Calculated properties

Formula; Space group; System; Functional; Remark; Result; measured
Au3S3SeV; R3m, rhombohedral; -; r2SCAN; -; E_form -0.32 eV/atom; -
KBrCl2; R-3m; +4.5% shear strain between [1-100] and [0001]; HSE06; -; computed energy gap 3.78 eV; -
MgRbSb; P4/nmm, tetragonal; at 1 GPa; DD-PBE0; -; computed minimum vertical band gap 1.922 eV; -
Au2BaBi2Ca; P-3m1, trigonal; -; PBEsol; without LO-TO splitting; highest phonon wavenumber at q = 0 (without LO–TO splitting) 176 cm^-1; -
AsCdNTh; R-3m, rhombohedral; +1.5% uniaxial strain along [11-20]; r2SCAN; without LO-TO splitting; highest phonon wavenumber at q = 0 (without LO–TO splitting) 542 cm^-1; -
Cs2Na3LiAsP; Pm; -; r²SCAN+D3(BJ); -; computed minimum vertical band gap 0.867 eV; -
Se4TeZn5; I-4m2, tetragonal; -2% biaxial strain in the (100) plane; PBEsol; -; wavenumber of the lowest-lying optical phonon at the Brillouin zone centre (negative if imaginary) 44.54 cm^-1; -
C2Ca3SeSi; Cmmm, orthorhombic; -; HSE06; doubtful: the cell and its end members may not have kept one structure; energy of mixing ΔE_mix (reference states: Ca3SeC3 and Ca3SeSi3, both in space group Cmmm) 329.1 meV atom⁻¹; -
Al2As2BP; P3m1, trigonal; -0.5% biaxial strain in the (0001) plane; LDA; -; average volume per atom 18.5 Å³/atom; -
D022 Ni3V; -; -; r2SCAN; without LO-TO splitting; highest phonon wavenumber at q = 0 (without LO–TO splitting) 279 cm^-1; -
zirconium nitride; P-62m, hexagonal; -; r2SCAN; -; "volumetric mass density 6.628 g/cm^3; mean nearest-neighbour distance 2.219 Å; a 5.475 Å; unit-cell parameter c 3.047 Å; average distance from the Zr site to its first coordination shell 2.248 Å"; ZrN (fcc, Fm-3m): density 7.32 g/cm³
As3GaIn4P2; Imm2, orthorhombic; +1% biaxial strain in the (001) plane; SevenNet-l3i5+D3(BJ) (machine-learned potential); -; wavenumber of the lowest-lying optical phonon at the Brillouin zone centre (negative if imaginary) 45.43 cm^-1; -
LiSe2; P21/c, monoclinic; -; PET-MAD-S 1.6 (machine-learned potential); -; average volume per atom 24.1 Å³/atom; -
ITeY; Pmmn, orthorhombic; -; PET-OMAD-S+D3(BJ) (machine-learned potential); -; wavenumber of the lowest-lying optical phonon at the Brillouin zone centre (negative if imaginary) 35.83 cm^-1; -
Si2V2W; P4/mbm, tetragonal; -; r2SCAN; -; "a 6.443 Å; unit-cell parameter c 3.220 Å; volumetric mass density 8.496 g/cm^3; mean nearest-neighbour distance 2.432 Å"; -
BiGa2LaO6; R3, rhombohedral; -; PBEsol; -; bulk modulus 153 GPa; -